Simulation summary

| Compound | Case | Theory | Remark | Quadrupole coupling C_Q of ⁷¹Ga [MHz] | Field-gradient asymmetry η |
|---|---|---|---|---|---|
| amorphous InGaZnO₄ generated with a cooling rate of 270 K/ps | Ga atom (neighbours O at 1.84, 1.86 and 1.87 Å; H at 1.59 Å; nearest metal Zn at 2.93 Å; 1.59 Å from the defect) at an O vacancy holding one H (charge -1; as H on metal; the missing O was bonded to 2 In, 1 Ga and 1 Zn; nearest metals Ga at 1.8 Å, Zn at 1.9 Å, In at 2.3 Å, In at 3.5 Å and In at 3.6 Å) | HSE06 on r2SCAN geometries | such values missed their lab check; a learned potential made the glass; metals trap two of the electrons, and in HSE06 such forms are almost never as stable as charge +1; includes a lasting rearrangement of the glass | 18.7 | 0.86 |